When Cr$_2$Co$_2$AlGa in Amm2, no. 38 (1 + 1 superlattice) is calculated with PBEsol, the mean interatomic distance between gallium and its 12 nearest neighbouring atoms is 2.575 angstrom.